orthorhombic Cd2HgS2Te (010) (space group Imm2, #44), 12.9 Å film
functional: TPSS
remark: doubtful: it includes the strain energy of another functional's geometry
surface energy: 0.32 J/m2

monoclinic Ga5AlN5P (space group Cm, #8), neutral antisite P on the N sublattice (site 5 of 5), 36-atom cell, from the pure elements
functional: vdW-DF-cx
remark: doubtful: it includes the strain energy of another functional's geometry
formation energy: 2.44 eV

monoclinic Ag2AuSn4 (space group C2/m, #12)
functional: DFT-PBEsol
volume: 23.5 Å³/atom

monoclinic ZrTaTiWC4 (space group Cm, #8)
functional: hybrid DFT (HSE06)
bulk modulus: 313 GPa

monoclinic SnTe2 (space group C2/m, #12), Se incorporated on the Te sublattice, 1 in 16
functional: DFT (LDA)
remark: doubtful
substitution energy: -0.14 eV

Ta4Rh5 (space group I4/mmm), (100) surface, 8.4 Å film
functional: DFT (r2SCAN)
density of states within about 0.2 eV of the Fermi level: 0.825 states/eV per atom

CaIrIn4 (space group Pmma), (001) surface, 7.4 Å film
functional: DFT (LDA)
density of states within about 0.2 eV of the Fermi level: 0.889 states/eV per atom

Pt2PdNi6 (space group P42/mnm), (100) surface, 3.8 Å film
functional: optPBE-vdW
work function: 4.94 eV

cubic ordered Mg0.25Zn0.75Se (space group P-43m, #215), Te incorporated on the Se sublattice, 1 in 16
functional: DFT (LDA)
remark: doubtful: it includes the strain energy of another functional's geometry
substitution energy: 0.74 eV

SrMgGa4 (space group P-6m2), (11-20) surface, 4.4 Å film
functional: DFT (r2SCAN)
mean distance to the nearest neighbour: 2.740 Å
distance between the film's outermost nuclei: 2.332 Å
shortest distance between two atoms: 2.537 Å

MnAl (space group Pm-3m), Hg substituting for Al, 1 in 16
functional: DFT-PBEsol
lattice constant a: 2.933 Å
mean distance from the doped site to its 8 nearest neighbours: 2.609 Å
change in volume per atom: 2.016 %

tetragonal LaCr2Si2C (space group P4/mmm, #123), neutral interstitial O, 24-atom cell, from the pure elements
functional: BEEF-vdW
remark: doubtful: it includes the strain energy of another functional's geometry
formation energy: -1.62 eV

K2Li2SnTe4, (110)-oriented slab, about 9 Å thick (on the ordered crystal's own axes)
functional: hybrid DFT (HSE06)
calculated band gap: 2.23 eV

Ga2SbS4 (space group I4/m), (100) surface, 10.8 Å film
functional: DFT (r2SCAN)
work function: 5.73 eV

monoclinic ordered ZrSe0.5Te1.5 (space group Pm, #6)
functional: rev-vdW-DF2
calculated band gap: 0.00 eV

YCo4Ga8 (space group I4/mmm)
functional: PBEsol+DMFT
largest lasting moment of a d shell in the paramagnet: 0.216 μB
largest instantaneous moment of a d shell: 1.402 μB

orthorhombic MgLa2Cu4Si3 (space group C222, #21)
functional: DFT (LDA)
density of states within about 0.4 eV of the Fermi level: 0.444 states/eV per atom

NbAu (space group Cmme), (100) surface, 5.4 Å film
functional: HSEsol+SOC
density of states within about 0.2 eV of the Fermi level: 0.540 states/eV per atom

monoclinic BiSb3Te3 (space group C2/m, #12), S incorporated on the Te sublattice (next to 3 Sb), 1 in 18
functional: PET-MAD-S 1.6+D3(BJ) (machine-learned potential)
substitution energy: -0.06 eV

Pb2SeTe (space group C2/m), (010) surface, 17.8 Å film
functional: hybrid DFT (HSE06)
surface energy: 0.25 J/m2

W2Ir9Pt (space group P4/mmm)
functional: r²SCAN+SOC
density of states within about 0.4 eV of the Fermi level: 0.626 states/eV per atom

monoclinic In2Al2N3Sb (space group Pm, #6), O incorporated on the N sublattice (site 3 of 6), 1 in 12
functional: HSE12
density of states within about 0.4 eV of the Fermi level: 0.082 states/eV per atom

zincblende InAs, Pt incorporated on the In sublattice, 1 in 16
functional: BLYP
remark: doubtful: the moment doesn't fit the electron count, so bands are partly filled on this k-mesh
net spin moment of the cell: 1.353 μB
largest spin moment on one atom: 0.350 μB

orthorhombic ordered BaIn2.5Ga1.5 (space group C222, #21), Zn incorporated on the In sublattice (site 2 of 4), 1 in 15
functional: vdW-DF2
density of states within about 0.4 eV of the Fermi level: 0.320 states/eV per atom

monoclinic MgZn3SSe3 (space group Cm, #8)
functional: DSH
calculated widest gap near the Fermi level: 3.454 eV
calculated gap between filled and empty levels: 3.454 eV

monoclinic Nb2Mo3S7Se3 (space group Cm, #8), nanosheet, 1 layer
functional: rVV10
remark: doubtful
ionization energy: 6.04 eV

trigonal Ir5Rh2Co7 (space group P3m1, #156), Pt incorporated on the Co sublattice (site 6 of 7), 14.3% Pt
functional: DFT (r2SCAN)
remark: doubtful
net spin moment of the cell: 14.62 μB

InSn3Bi (space group P21/m)
functional: DFT-PBEsol
elastic Debye temperature: 128.1 K

TiSnPtS6 (space group R3), sheet, 4 layers
functional: DFT (LDA)
remark: doubtful: the cells may differ in a second way, such as a distortion that only some of them made, so their differences needn't come from the stated change
calculated smallest direct gap: 0.626 eV

trigonal SrLaPt2As2 (11-20) (space group P-3m1, #164), 8.6 Å film
functional: r²SCAN+SOC
remark: doubtful: it includes the strain energy of another functional's geometry
surface energy: 1.13 J/m2

cubic ScVF6 (space group Fm-3m, #225), neutral antisite vanadium on the Sc sublattice, 32-atom cell
functional: TM
spin polarisation near the Fermi level: 100 %
net spin moment of the cell: 10 μB
largest spin moment on one atom: 2.029 μB

orthorhombic Sr2PtH6 (110) (space group Cmce, #64), 5.1 Å film
functional: rev-vdW-DF2
calculated smallest direct gap: 2.408 eV